Crystal	Case	Functional	Remark	Result
non-crystalline HfAl$_{2}$O$_{5}$	reaction Hf-O + HCl → Hf-Cl + H-O of one molecule with one Hf-O bond, at one 2.11 Å bond picked as typical, with the attacked Hf bonded to 7 O, and the leaving O to 2 Al and 1 Hf at angles of 100° and 101° to the bond, in the product	r2SCAN+rVV10	a learned potential made the glass; other bonds change too; the molecule falls apart with no barrier; the attacked bond doesn't fully break	r(Hf_attacked–O_leaving) 2.50 Å; interatomic distance from the attacked Hf center to the Cl of the reacting molecule 2.53 Å; distance between the attacking molecule's chlorine and the transferring hydrogen 2.55 Å; separation between the departing oxygen and the hydrogen being transferred 0.98 Å
amorphous HfSiO4	reaction Hf-O + CH3OH → Hf-OCH3 + H-O of one molecule with one Hf-O bond, at one 2.11 Å bond picked as typical, with the attacked Hf bonded to 6 O, and the leaving O to 1 Si and 2 Hf at angles of 92° and 135° to the bond, with the molecule beside it, before it reacts	r2SCAN+rVV10	a learned potential made the glass	r(Hf_attacked–O_leaving) 2.08 Å; interatomic distance from the attacked Hf center to the O of the reacting molecule 2.21 Å; distance between the attacking molecule's oxygen and the transferring hydrogen 0.98 Å; separation between the departing oxygen and the hydrogen being transferred 2.79 Å